First-principles data

According to DFT (r2SCAN), SrCeZn$_{4}$ (Imm2, No. 44) has a site moments (Ce) of 1.03 μB. According to DFT (r2SCAN), La$_{6}$Ge$_{2}$RuS$_{14}$ (P3, No. 143) has an electron effective mass of 1.50 electron masses.